Simulation summary

Calculations on the Lu₂ZrN₃(1 1 0) surface in No. 139 with r²SCAN yield a surface energy σ of 1.43 J/m2.

Calculations on the (110) surface of Cs2CdSn in Cmcm with r2SCAN+rVV10 yield a surface energy σ of 0.31 J/m2.

Calculations on the La₅NdAl₆O₁₈(011̄1) surface in No. 150 with r²SCAN yield a surface energy σ of 1.62 J/m2.

Calculations on the (110) surface of Ir2P in Fm-3m with PBEsol yield a surface energy σ of 2.23 J/m2.

Calculations on the NiCu₄Al₅(5 1 1̄) surface in No. 12 (no spin) with r²SCAN yield a surface energy σ of 1.62 J/m2.

With r²SCAN, we obtain for the Gd₂Mn₂Ni₅Cu₃(0 1 0) surface in No. 63 a surface energy σ of 1.72 J/m2.

Calculations on the (001) surface of ScVCoB6 in Pbam (no spin) with r²SCAN yield a surface energy σ of 3.32 J/m2.

With r²SCAN, we obtain for the Pt₂Ga₂Al(022̄1) surface in No. 156 a surface energy σ of 1.18 J/m2.

Calculations on the La₂TiIr₄Si₃(0 0 1) surface in No. 115 with r²SCAN yield a surface energy σ of 1.67 J/m2.

Calculations on the HgCdTe₂(011̄8) surface in No. 160 with r²SCAN yield a surface energy σ of 0.21 J/m2.

With r2SCAN+rVV10, we obtain for the LiBeP(112̄0) surface in No. 186 a surface energy σ of 0.87 J/m2.

With r²SCAN, we obtain for the CdBe₅Se₆(2 2 1̄) surface in No. 8 (remark: may be polar) a surface energy σ of 0.63 J/m2.

Calculations on the RbKPt(0 0 1) surface in No. 62 with r2SCAN+rVV10 yield a surface energy σ of 0.38 J/m2.

Calculations on the Sr₂MnWO₆(0 1 1) surface in No. 14 with r²SCAN yield a surface energy σ of 1.10 J/m2.

With r²SCAN, we obtain for the (0001) surface of BaMg4SnBi2 in R-3m a surface energy σ of 0.53 J/m2.

Calculations on the Sn₃S₄(0 0 1) surface in No. 12 with r2SCAN+rVV10 yield a surface energy σ of 0.22 J/m2.

With r²SCAN, we obtain for the SrCo₂Al₉(1 0 1) surface in No. 141 (no spin) a surface energy σ of 1.03 J/m2.

Calculations on the (101) surface of Sr3W2O7 in I4/mmm with r²SCAN (remark: perhaps lowered by a distortion) yield a surface energy σ of 1.14 J/m2.

Calculations on the Ba₂LaGaO₅(1 0 0) surface in No. 14 with r²SCAN yield a surface energy σ of 0.88 J/m2.

Calculations on the Ag₂Sn₂Te₃(1 0 1̄) surface in No. 14 with r2SCAN+rVV10 (remark: perhaps lowered by a distortion) yield a surface energy σ of 0.37 J/m2.

With r2SCAN+rVV10, we obtain for the CaSi₂Se₂(101̄2) surface in No. 164 a surface energy σ of 0.82 J/m2.

With r²SCAN, we obtain for the LiYAlB₆(0 1 0) surface in No. 51 a surface energy σ of 1.95 J/m2.

Calculations on the WMoTc₂(1 1 0) surface in No. 225 with r²SCAN yield a surface energy σ of 2.85 J/m2.

Calculations on the InGa₃O₆(1 0 0) surface in No. 8 with r²SCAN yield a surface energy σ of 0.63 J/m2.

With r²SCAN, we obtain for the BaPd₂O₃(1 0 0) surface in No. 141 (remark: may be polar) a surface energy σ of 1.19 J/m2.

Calculations on the IrV₇O₁₆(1 0 0) surface in No. 44 with r²SCAN yield a surface energy σ of 0.66 J/m2.

Calculations on the Al₃Sb₄(112̄0) surface in No. 160 with r2SCAN+rVV10 yield a surface energy σ of 0.71 J/m2.

Calculations on the (001) surface of Er2HfS5 in C2/m with r2SCAN+rVV10 yield a surface energy σ of 0.54 J/m2.

Calculations on the LaMg₅Sb₉Se₉S₁₁(0 1 0) surface in No. 8 with r²SCAN yield a surface energy σ of 0.41 J/m2.

With r²SCAN, we obtain for the NaAg₂(3 1 1) surface in No. 227 a surface energy σ of 0.70 J/m2.

With r2SCAN+rVV10, we obtain for the OF₂(1 1 1) surface in No. 41 a surface energy σ of 0.09 J/m2.

With r²SCAN, we obtain for the KBaYWO₆(2 1 0) surface in No. 216 a surface energy σ of 1.24 J/m2.